Calculated properties

formula & space group & case & theory & remark & result \\
\hline
m-hafnia & - & N$_{O}$-Ca$_{Hf}$ pair, charge +3, at a 3-fold site of O, C1 symmetry & r²SCAN & the structure may be metastable in r2SCAN & mean N–O distance over 2 neighbors of the defect N atom in a 96-site cell with one k-point 1.404 angstrom; total spin magnetic moment 0 μ_B \\
ordered Hf$_{0.5}$Zr$_{0.5}$O$_2$ & Pc & N$_{O}$-Mg$_{Hf}$ pair, polar orthorhombic phase, Hf and Zr in alternate (001) planes, charge +2, at a 3-fold site of O, C1 symmetry & HSE06 at r2SCAN's lattice & - & ⟨d(N–O)⟩ over 2 O neighbors of the defect N 1.339 angstrom \\